Simulation summary

crystal; case; method; remark; result
amorphous HfO2 with 6.7 OH/nm²; "tris(methylcyclopentadienyl)yttrium adsorbed on a full inhibitor layer of aniline (bound by aniline + OH* → C6H6N* + H2O; 4.2 per nm²), less one molecule per cell,, 1.19 nm² cell"; optB88-vdW//r²SCAN+rVV10; "not checked against measurements; one patch of a glass that a learned potential made"; molecular adsorption energy (negative if bound) -1.23 eV
bare TiN(100) surface; "reaction Ru(cymene)(chd) → Ru(cymene)* + chd* (Ru(cymene)(chd) = (1,3-cyclohexadiene)(p-cymene)ruthenium) at a full inhibitor layer of aniline (bound by aniline → C6H6N* + ½ H2; 4.5 per nm²), 1.78 nm² cell"; optB88-vdW//r²SCAN+rVV10; "not checked against measurements; a surface atom is drawn up, over an unknown barrier; from a constrained structure, not a true saddle"; "TS energy relative to separated reactants 5.21 eV; activation energy Ea referenced to the adsorbed state 6.04 eV"